Simulation summary

crystal, symmetry, case, method, remark, result
cubic Sc2O3, -, silicon interstitial (Si_i), HSE06, a lower state may be missing; a charge may not be stable; this method missed its lab check on levels, full width at half maximum of the emission band at 300 K for hole capture at charge +1 0.63 eV
ordered Mg0.125Zn0.875Se, "F-43m, No. 216", "gold on the magnesium site (AuMg), alloy with an ordered atomic arrangement", DD-RSH-CAM, this method missed its lab check on levels, emission FWHM at 300 K for electron capture in charge state 0 0.27 eV
tetragonal PbTiO3, P4mm, Re on Ti's site, HSE06, -, full width at half maximum of the emission band at 300 K for hole capture at charge +1 0.68 eV
YAG (Y3Al5O12), "Ia-3d, No. 230", potassium on the yttrium site (KY), DD-RSH-CAM, -, emission FWHM at 300 K for electron capture in charge state -1 0.81 eV
ferroelectric LiNbO3, -, palladium interstitial (Pd_i), HSE06, a lower state may be missing; a charge may not be stable; the guest may have taken a host atom's site; this method missed its lab check on levels, emission FWHM at 300 K for electron capture in charge state +3 0.78 eV
cubic SrTiO3, Pm-3m, Ir on Ti's site, HSE06, a charge may not be stable, full width at half maximum of the emission band at 300 K for hole capture at charge 0 0.64 eV
ordered In0.25Al0.75As, "P-43m, No. 215", "gold on the aluminum site (AuAl), alloy with an ordered atomic arrangement", HSE06, -, full width at half maximum of the emission band at 300 K for hole capture at charge -2 0.23 eV
rhombohedral BaTiO3, -, antimony on the titanium site (SbTi), HSE06, this method missed its lab check on levels, full width at half maximum of the emission band at 300 K for hole capture at charge 0 0.67 eV
ordered Ga0.75Al0.25P, "P-43m, No. 215", "germanium on the phosphorus site (GeP), alloy with an ordered atomic arrangement", HSE06, not checked against measurements, emission FWHM at 300 K for electron capture in charge state 0 0.33 eV
cristobalite-like GeSe2, "I-42d, No. 122", manganese on the germanium site (MnGe), DD-RSH-CAM, this method missed its lab check on levels, emission FWHM at 300 K for electron capture in charge state -1 0.22 eV
rhombohedral YOF, "R-3m, No. 166", silver on the yttrium site (AgY), DD-RSH-CAM, -, emission FWHM at 300 K for electron capture in charge state -1 0.75 eV
cubic ZnSe, -, palladium on the zinc site (PdZn), HSE06, -, full width at half maximum of the emission band at 300 K for hole capture at charge -1 0.28 eV
MgZnO2, Pmc21, "Ir on Zn's site, an ordered alloy", DD-RSH-CAM, -, emission FWHM at 300 K for electron capture in charge state +2 0.82 eV
InAl7N8, Cm, "Pt on Al's site, an ordered alloy, on the 2a site with 4 N neighbours at a mean 1.91 Å", HSE06, -, full width at half maximum of the emission band at 300 K for hole capture at charge -1 0.50 eV
B-Nb2O5, "C2/c, No. 15", "boron on the oxygen site (BO), 8f Wyckoff site, 2 Nb neighbours, mean distance 1.94 Å", DD-RSH-CAM, a lower state may be missing; an unsure finite-size correction, full width at half maximum of the emission band at 300 K for hole capture at charge +4 0.78 eV
MgAl2O4 spinel, Fd-3m, Sb on Mg's site, DD-RSH-CAM, -, emission FWHM at 300 K for electron capture in charge state +2 0.86 eV